DFT results

Calculations on InGa3Se4 (P3m1) with r2SCAN+rVV10 yield a theoretical density of 5.18 g/cc, an E_hull (compound itself excluded from the hull) of 19 meV per atom and a cohesion energy of 3.47 eV/atom.

Calculations on sodium hexafluorogallate (#14) with r²SCAN yield a theoretical density of 3.48 g/cc, an E_hull (compound itself excluded from the hull) of -39 meV per atom and a cohesion energy of 4.16 eV/atom.

Calculations on Li2 O4 Pb1 Zn1 (#121) with r2SCAN+rVV10 yield a theoretical density of 6.08 g/cc, an E_hull (compound itself excluded from the hull) of 40 meV per atom and a cohesion energy of 4.03 eV/atom.

Experiment gives HfSiO4 (I41/a) a density of 7.76 g/cm³ (scheelite type). Calculations on reidite-type hafnium silicate with r²SCAN yield a theoretical density of 7.71 g/cc and a cohesion energy of 7.11 eV/atom.

With r2SCAN+rVV10, we obtain for Ce4H(NH2)3N4 (Cm) a theoretical density of 5.61 g/cc, an E_hull (compound itself excluded from the hull) of 33 meV per atom and a cohesion energy of 4.71 eV/atom.

Calculations on Be1 N1 Nd1 O1 (#186) with r²SCAN yield a theoretical density of 4.70 g/cc.

Calculations on Cu2 O3 Si1 (#36) with r²SCAN yield a theoretical density of 4.18 g/cc, an E_hull (compound itself excluded from the hull) of 135 meV per atom and a cohesion energy of 5.13 eV/atom.

With r²SCAN, we obtain for Cl2 Lu1 O2 Y1 (#99) a theoretical density of 6.14 g/cc and a cohesion energy of 6.16 eV/atom.

With r²SCAN, we obtain for LaPd2In (P63/mmc) a theoretical density of 8.76 g/cc, an E_hull (compound itself excluded from the hull) of -7 meV per atom, a cohesion energy of 4.48 eV/atom and an electronic DOS g(EF) of 0.48 per eV per atom.

With r2SCAN+rVV10, we obtain for Al1 Ge1 N4 Ta1 (#11) (ISPIN = 1) a theoretical density of 6.99 g/cc and a cohesion energy of 6.00 eV/atom.

With PBE, we obtain for Ba1 Sn3 (#221) a theoretical density of 6.61 g/cc, a cohesion energy of 3.24 eV/atom and an electronic DOS g(EF) of 0.25 per eV per atom.

Calculations on Ge2 Ru1 Sn1 Th2 (#44) with r2SCAN+rVV10 yield a theoretical density of 9.88 g/cc, an E_hull (compound itself excluded from the hull) of 147 meV per atom, a cohesion energy of 5.81 eV/atom and an electronic DOS g(EF) of 0.37 per eV per atom.